orthorhombic SrCaGaSn (space group No. 38)
functional: r2SCAN
C11: 87.2 GPa
C12: 18.7 GPa
C13: 17.8 GPa
C22: 70.9 GPa
C23: 19.4 GPa
C33: 73.1 GPa

Ti5Ag (space group Cmmm)
functional: r2SCAN
compression modulus: 114 GPa

rhombohedral Rb2U3HfO12 (space group No. 166)
functional: r2SCAN + SOC
energy separation of the spin-split valence bands: 0.00 meV
coefficient α of the SOC-induced valence-band spin splitting: 0.00 eV Å
conduction-electron spin splitting: 0.00 meV
spin-splitting parameter α of the conduction band: 0.00 eV Å

monoclinic K2NpCl7 (space group No. 15)
functional: r2SCAN+U
heat of formation: -1.88 eV/atom

Fe2O3 (space group Pna21)
functional: r2SCAN+U shifted to the HSE06 gap
n_∞: 2.27
optical permittivity ε_opt: 5.17
n(589 nm): 2.40
optical birefringence (λ → ∞): 0.037
birefringence at 589 nm: 0.042
Abbe value: 13
expt.: Fe2O3 (R-3c): refractive index 3.01 (at 589 nm, 298 K); Fe2O3 (hematite, R-3c): size of the birefringence 0.28 (at 589 nm, approximate); Fe2O3 (α, R-3c): electronic permittivity 6.7 (along c, 298 K, infrared-active phonon modes)

monoclinic KZnInCl4 (space group No. 11)
functional: r2SCAN+rVV10
volume per atom: 27.4 Å³/atom

orthorhombic SrIn4Ge2 (space group No. 65)
functional: r2SCAN
ω_p: 5.44 eV
square root of the mean-square Fermi velocity: 7.89 ×10⁵ m/s
bulk resistivity × electron mean free path: 14.0 ×10⁻¹⁶ Ω m²
lowest Drude plasma frequency: 4.93 eV
Drude plasma energy (maximum over directions): 6.28 eV
product of resistivity and electron mean free path along the most favourable axis: 10.3 ×10⁻¹⁶ Ω m²

Ni2PdAs (space group Cmcm)
functional: r2SCAN
R at λ = 450 nm: 45 %
R at λ = 550 nm: 51 %
R at λ = 633 nm: 55 %
R at λ = 650 nm: 56 %

orthorhombic Hf2Ni2Ga (space group No. 65)
functional: r2SCAN
imaginary part of the interband dielectric function at 3 eV: 16
imaginary part of the interband dielectric function at 5 eV: 11

Cu6InO8 (space group Fm-3m)
functional: r2SCAN
R at λ = 450 nm: 26 %
R at λ = 550 nm: 21 %
R at λ = 633 nm: 16 %
R at λ = 650 nm: 19 %

Y5Ge3S (space group P63/mcm)
functional: r2SCAN
g(E_F): 0.44 per eV per atom

tetragonal Mg2NbPd9 (space group No. 123)
functional: r2SCAN
compression modulus: 159 GPa